Calculated properties

Crystal  Symmetry  Case  Method  Density of states within about 0.2 eV of the Fermi level [states/eV per atom]
YPd2Si2 (yttrium palladium silicide)  -  thin (100)-oriented layer, around 8 angstroms thick, outermost palladium swapped out for platinum  HSEsol  0.358
tetragonal Hf-Ir compound Hf2Ir(100) surface  I4/mmm  8.1 Å thick film  DFT (LDA)  1.115